Computed values

When Nb(CH3O)2Cl3 + CH3OH → Nb(CH3O)3Cl2 + HCl (gas-phase protonolysis) is calculated with r2SCAN-D4//ωB97X-D3(BJ) (remark: the same calculation in ωB97M-V missed its lab check on activation energies; the saddle lies below the separated products), the enthalpy of activation at 298 K (singlet pathway, from separated reactants) is -12.7 kJ mol⁻¹.
When a Zn atom (bonded to 3 O; to 5 O without the defect; 1.95 Å from the defect) at an O vacancy holding one H (charge -1; as H on metal; the missing O was bonded to 1 In, 1 Ga and 2 Zn; nearest metals Ga at 1.7 Å, Zn at 1.9 Å, Zn at 1.9 Å, In at 2.6 Å and Ga at 3.2 Å) in amorphous indium gallium zinc oxide with an atomic ratio of In:Ga:Zn = 4:2:3 is calculated with r²SCAN (remark: such values missed their lab check; a learned potential made the glass; metals trap two of the electrons, and in HSE06 such forms are almost never as stable as charge +1), the C_Q (e²qQ/h) of ⁶⁷Zn is 16.3 MHz and the quadrupolar asymmetry parameter ηQ is 0.27.
We ran PBE0-D3(BJ)/SMD//B3LYP-D4 with no outer waters on the aqueous conversion of [Cd(C3H4N2)2(H2O)4]²⁺ (octahedral, singlet, ligand bound by 2 ring N, protonated at ring N ×2) to [Cd(C3H4N2)2(H2O)3]²⁺ (trigonal bipyramidal, singlet, ligand bound by 2 ring N, protonated at ring N ×2) (balanced by liquid water; ligand, in any protonation state: pyrazole) (remark: not checked against measurements) and found that its standard Gibbs energy change (ΔG°, 25 °C) is 3.6 kJ mol⁻¹.
We ran r²SCAN on a F–Si defect pair (F(C)–Si(C)) in 4H-silicon carbide (energetically preferred configuration in each charge state) (remark: not checked against measurements) and found that its defect relaxation volume in charge state +1 at EF = E_VBM is 18.8 Å^3, its relaxation volume ΔV_rel of the +1 charge state, Fermi energy at the conduction band edge is 19.2 Å^3, its rate of change of the formation energy with equibiaxial tensile strain in (001), charge +1, Fermi level at the top of the valence band is -450 meV/%, its strain sensitivity of the defect formation energy under [100] uniaxial tensile stress, signed minimum over orientations (q = +1, Fermi level at VBM) is -281 meV/% and its strain coefficient of the formation energy (tension positive) for uniaxial loading along [100] with free lateral relaxation, most positive over orientations, charge +1, Fermi level at EV is -9 meV/%.
When Be diffusion by exchange with a vacancy in tungsten disilicide in I4/mmm (substitutional on the Si site, paired with a Si vacancy, chemical potentials limited by the elemental phases or spontaneous vacancy formation, competing compounds neglected) is calculated with RPBE on r2SCAN geometries (remark: the same calculation in r2SCAN missed its lab check; may not be converged with the cell's size; diffusion in real samples may be far faster), the activation energy for diffusion including vacancy formation in the tungsten-rich limit is 2.34 eV and the activation energy for diffusion including vacancy formation in the silicon-rich limit is 2.79 eV.
When an ordered monolayer of the alcohol C8H18O (R-OH → RO* + ½ H2, R = octyl) on unmodified silver (111) (molecular coverage 5.56 nm⁻², 2 per periodic cell) is calculated with r2SCAN+rVV10 on rev-vdW-DF2 geometries (remark: not checked against measurements), the SAM formation energy per molecule vs the unfunctionalized surface and gas-phase precursor (negative if exothermic) is -0.52 eV and the substrate workfunction (WF) before SAM deposition is 4.53 eV.
When an O atom (bonded to 3 In and 1 Zn; 2.73 Å from the defect) at an O vacancy holding two H (charge +2; as one H on metal and a hydroxyl; the missing O was bonded to 3 In; nearest metals In at 2.1 Å, In at 2.1 Å, In at 2.2 Å, In at 3.0 Å and In at 3.5 Å) in amorphous indium gallium zinc oxide with an atomic ratio of In:Ga:Zn = 4:1:1 is calculated with r²SCAN (remark: such values missed their lab check; a learned potential made the glass; the structure isn't a minimum in HSE06), the C_Q (e²qQ/h) of ¹⁷O is -1.58 MHz and the quadrupolar asymmetry parameter ηQ is 0.11.
When the transition state of the gas-phase ligand exchange TiCpCl3 + AlH3 → TiHCl3 + AlH2Cp (singlet pathway, elementary step 1 of 2) is calculated with ωB97X-D3(BJ), the Al–C separation for the bond created by the reaction is 2.75 Å and the Mayer bond order for the aluminum–carbon bond established in the course of the reaction is 0.10.